Crystal & Symmetry & Case & Theory & Result \\
\hline
Ba3Al3As5 & R-3c & Si on Al's site, site 36f at 0.03 0.48 0.05 & r2SCAN+rVV10 with HSE06 band edges & number of singly occupied orbitals in the +1 charge state 0.00; number of singly occupied orbitals in the 0 charge state 1; number of singly occupied orbitals in the -1 charge state 0.00 \\
orthorhombic In$_2$Te$_3$ (indium telluride) & No. 44 & (1 3 0) facet, In-terminated, with Te beneath & r2SCAN+rVV10 & vertical relaxation of surface indium (negative towards the centre of the slab) -2.05 Å \\
orthorhombic ordered Hf$_{0.5}$Ti$_{0.5}$O$_2$ & No. 65 & (1 0 0) facet, O-terminated, with HfTiO$_2$ beneath, from the bulk band edges & hybrid DFT (HSE06) & electron affinity χ 4.96 eV \\
triclinic BiNiO(AsO$_4$) & No. 2 & (0 0 1) facet, terminated by half a plane of BiO, with half a plane of BiO and O beneath & r2SCAN+U & calculated energy gap at the surface 3.21 eV \\